{"compound": "Ac₂MnNiO₆", "space_group": "C2/m", "system": "Ge substitutional on Mn, 1 out of 4", "method": "r2SCAN+rVV10", "cell spin magnetic moment [μ_B]": 17, "maximum site-projected spin moment [μ_B]": 2.795}
{"compound": "MgZn3S4", "space_group": "Cm", "system": "(010) surface, 5.8 Å film", "method": "SG4", "conduction band minimum below the vacuum level [eV]": 3.19}